Q: What does r²SCAN+rVV10 give for the etch step (*O)3Si(NH2) + HF(g) → (*O)2SiF(NH2) + *OH (HF breaking the Si-O back bond) on hydroxylated (101) face of α-cristobalite (SiO2) bearing 4.9 Q³ silanols per nm² (lateral cell size: 1.63 nm²)?
A: The E_HOMO − E_vac of the slab before reaction is -7.46 eV, the lowest unoccupied level of the slab relative to the vacuum level before reaction is -1.41 eV and the transition-state shift in the cell's outward dipole moment, referenced to the surface before the step is -0.11 e Å.

Task: estimate the r²SCAN+rVV10//rev-vdW-DF2 result for HF adsorbed on the Al/Rh-terminated RhAl(110) surface (remark: the same calculation in rev-vdW-DF2 missed its lab check).
Answer: adsorption energy ΔE_ads (exothermic negative) -0.26 eV

Q: What does RPBE give for N at the Σ5 (210)/[001] symmetric tilt GB in body-centred cubic Mo (solute concentration at the boundary of 1 atom/0.89 nm²) (remark: the same calculation in r2SCAN missed its lab check)?
A: The ΔE_seg for the lowest-energy segregation site, bulk Mo interstitial reference (negative = attractive) is -2.06 eV.

Q: What does r²SCAN+rVV10 give for the 180° wall between polar domains on the (10-10) plane of wurtzite Al0.750Gd0.250N (IDB* zigzag inversion boundary, a single random decoration of 216 lattice sites)?
A: The single-domain lattice constant a is 3.297 Å and the single-domain lattice constant c is 5.149 Å.